First-principles data

## HfF₄(100) with one added HfF₄ unit, reaction HfI2* + F* + HI(g) → HfI3* + HF(g) at the added Hf atom (originally bonded to 6 F), A = 1.52 nm² per surface cell
r2SCAN+rVV10 results
remark: not checked against measurements
ΔE_uptake of the ligand: 0.47 eV